First-principles data

| Compound | Case | Theory | Average length of the Sc–O bonds [Å] | Minimum intermolecular C–H distance [Å] | Smallest intermolecular H–H separation [Å] | Minimum intermolecular O–H distance [Å] |
|---|---|---|---|---|---|---|
| solid Sc(C8H13O3)3 (C8H13O3 has SMILES CC([O-])=CC(=O)OC(C)(C)C) | molecular crystal, space group P21/c, 4 formula units per primitive cell, hypothetical packing copied from the Fe analogue | rev-vdW-DF2 | 2.098 | 2.56 | 2.07 | 2.51 |